perovskite SrTiO3 with 1 In for Ti and 1 F for O in 4 formula units, lowest arrangement found, stress-free, space group P1, pseudocubic axes a ≤ b ≤ c
functional: PBEsol on r2SCAN+rVV10 geometries
remark: this method missed its lab check
high-frequency dielectric constant along a: 5.32
high-frequency dielectric constant along b: 4.88
c-axis electronic dielectric constant: 5.18

the second intermediate in the aqueous cleavage of the Si-O bond of Si(OH)3-OGe(OH)3 (a cluster model of SiGe's oxide) by water (helped by H3PO4), 3 further explicit waters, etchant at 1 mol/L, associative path; at this point: adduct
functional: B3LYP-D4/C-PCM
length of the Si–O bond to the leaving group: 1.799 angstrom

ferroelectric orthorhombic HfO2, v_O center, most stable configuration of each charge state
functional: DD-r2SCAN
remark: not checked against measurements
lowest principal value of the force dipole tensor at defect charge q = +2, Fermi level at the top of the valence band (positive when it dilates the crystal): -6.0 eV
P2 (principal elastic dipole components ordered P1 ≤ P2 ≤ P3, positive = expansive), q = +2, EF = E_VBM: 0.5 eV
highest principal component of the elastic dipole tensor, P_max (charge state +2, Fermi level at the valence band maximum, positive for expansion of the host): 8.1 eV

the gas-phase reaction SiH2Cl2 + NH3 → SiH2Cl(NH2) + HCl
functional: PBE0-D3(BJ)
remark: not checked against measurements; the saddle lies below the separated products; the barrier from the reactants' complex may be much higher
ΔH^‡ at 298 K for one step, referenced to isolated reactants: 27.7 kJ mol⁻¹
activation entropy at 298 K and 1 bar for a single step, relative to separated reactants: -150 J/(mol K)